Within HSE06, rhombohedral YTi₆Sn₄ (10-11) [R-3m, rhombohedral] (thickness t = 4.8 Å) is found to have a work function of 4.09 eV.
An Al_In center in hexagonal Ti₄InSnC₂ [P-6m2, hexagonal] (substitution level 1/4) was studied in r²SCAN, where its density of states within about 0.4 eV of the Fermi level equals 0.403 states/eV per atom.
hexagonal ZrTiB₄ (11-20) [P6/mmm, hexagonal] (thickness t = 6.2 Å) was studied in HSE06, where its theoretical band gap equals 0.00 eV.
tetragonal Sc₂Zn (100) [I4/mmm, tetragonal] (thickness t = 9.8 Å) was studied in HSE06 (remark: doubtful: it includes the strain energy of another functional's geometry), where its surface energy equals 1.39 J/m².
Within rigid-ion Morse (force field), monoclinic CaMg₃Ge₈O₂₀ [Pm, monoclinic] is found to have a volume of 10.6 Å³ per atom.
orthorhombic LuPtAl (010) [Pnma, orthorhombic] (thickness t = 8.7 Å) was studied in r²SCAN, where its density of states within about 0.2 eV of the Fermi level equals 0.518 states/eV per atom.
Within r²SCAN, monoclinic Ba₄Sn₂Bi₅ [P2/m, monoclinic] is found to have a mean distance from Sn to its 3 nearest neighbours of 3.005 Å.
Within DD-RSH-CAM, S substituting for Cl in CsICl6 [R-3m] (1 in 24) (remark: doubtful) is found to have a theoretical widest gap near the Fermi level of 2.828 eV.
Within r2SCAN+SOC, trigonal PtSbSe (11-20) [P3m1, trigonal] (thickness t = 15.5 Å) (remark: doubtful: it includes the strain energy of another functional's geometry) is found to have a surface energy of 0.80 J/m².
Within WC, Zr3PtPd2Al3 [P-62m] is found to have a density of states within about 0.2 eV of the Fermi level of 0.724 states/eV per atom.
Within GAM, rhombohedral Ti₃Mo₂Al₂C₃ [R3m, rhombohedral] is found to have a density of states within about 0.4 eV of the Fermi level of 0.457 states/eV per atom.
Co substituting for In in InSiTe3 [P-31m] (1 in 6) was studied in rev-vdW-DF2, where its theoretical widest gap near the Fermi level equals 0.216 eV and its theoretical gap between filled and empty levels equals 0.216 eV.
orthorhombic Cd₂OSe (100) [Cmc2₁, orthorhombic] (thickness t = 5.6 Å) was studied in r²SCAN, where its electron affinity equals 4.35 eV.
Zr3Ni4Si3Ge [Imm2] was studied in MACE-MPA-0 (machine-learned potential), where its shear modulus (Hill average) equals 102.7 GPa, its Young's modulus (Hill average) equals 254.9 GPa, its highest zone-centre vibration of the computed cell equals 382.8 cm⁻¹, its energy of mixing from Zr3Ni4Ge4 and Zr3Ni4Si4 in the Immm structure equals -5.024 meV/atom, its Poisson's ratio (Hill average) equals 0.241 and its longitudinal speed of sound in a polycrystal equals 6.621 km/s.
Within OFR2, a Pdᵢ× center in tetragonal Ca₂Pd₃Sb₄ [I4/mmm, tetragonal] (periodic cell with 36 atoms) is found to have a density of states within about 0.4 eV of the Fermi level of 0.390 states/eV per atom.
A V_P× center in tetragonal Li₅PS [P4/mmm, tetragonal] (relative to the pure elements, supercell of 56 atoms) was studied in r²SCAN, where its defect formation energy equals 4.93 eV.